First-principles data

Task: estimate the ωB97X-D3(BJ) result for the pre-reaction complex of the gas-phase protolysis RuOF4 + HCOOH → RuO(HCOO)F3 + HF (multiplicity: singlet).
Answer: ruthenium–fluorine distance for the bond that the reaction cleaves 1.95 angstrom, Mayer bond order for the ruthenium–fluorine bond that undergoes cleavage in the reaction 0.63, hydrogen–oxygen distance for the bond that the reaction cleaves 1.02 angstrom, Mayer bond order for the hydrogen–oxygen bond that undergoes cleavage in the reaction 0.83, ruthenium–oxygen distance for the bond that the reaction forms 2.13 angstrom and Mayer bond order (MBO) of the Ru–O bond created during the reaction 0.47